Computed values

When B2S3 (Cmc2_1, #36) (uniaxial ε_[100] = +1%, ε⊥ = 0) is calculated with HSE12s, the computed lowest direct bandgap is 3.195 eV.
When CdZn6S7 (R3m) (+5.4% shear strain between [11-20] and [0001]) is calculated with r2SCAN, the computed lowest direct bandgap is 2.102 eV.